Compound & Symmetry & Case & Theory & r²SCAN+U-based G₀W₀ offset of the lowest unoccupied d level above the conduction band edge [eV] \\
\hline
RuFeO4 & No. 109 & start: r²SCAN+U & spin-polarised G0W0 from r2SCAN+U & 0.00 \\